{"formula": "InZn2Mg3", "sg": "P4/mmm, tetragonal", "xc": "HISS", "electronic density of states near the Fermi level (within about 0.2 eV) [states/eV per atom]": 0.288}